DFT results

Task: estimate the r²SCAN result for C on Si's site next to Mg on Si's site in α-quartz SiO2 (P3221) (in its lowest form at each charge) (remark: depends on the cell's size; not checked against measurements).
Answer: pressure coefficient of the (0/-1) charge transition level with respect to the valence band edge 88 meV/GPa and pressure dependence of the (0/-1) level depth below EC, d(EC − ET)/dP 5 meV/GPa

Q: What does DD-r2SCAN give for the H_i–Sr_La center in rhombohedral LaAlO3 (most stable geometry for each charge state) (remark: rough, as the host's stress is far from linear; the pair may not be bound; depends on the cell's size; not checked against measurements)?
A: The pressure coefficient of the (0/-2) charge transition level with respect to the valence band edge is 12 meV/GPa and the pressure dependence of the (0/-2) level depth below EC, d(EC − ET)/dP is -20 meV/GPa.